[PBEsol] orthorhombic In2Ir2MgNiZr3 (Amm2): frequency of the lowest Γ-point optical mode (negative values denote imaginary frequencies) = 96.86 cm-1
[PET-OMAD-S+D3(BJ) (machine-learned potential)] rhombohedral Bi2Sb2Se3 (R-3m): arithmetic mean of the Voigt and Reuss shear moduli = 19.53 GPa, E_Hill = 51.28 GPa, elastic modulus C11 = 73.52 GPa, elastic modulus C12 = 27.48 GPa, elastic modulus C13 = 38.95 GPa, elastic modulus C33 = 54.05 GPa
[HSE06] monoclinic AlI4O12Rb (C2): calculated energy band gap = 4.81 eV
[HSE06] cubic AgBiCl6Cs2, -2.25% biaxial strain in the (001) plane, other dimensions held: calculated minimum direct band gap = 3.849 eV, hole conductivity effective mass (directional harmonic mean) = 0.402 m_0, strain energy = 6.687 meV atom⁻¹, half-trace of the in-plane stress tensor (compression negative) = -1.490 GPa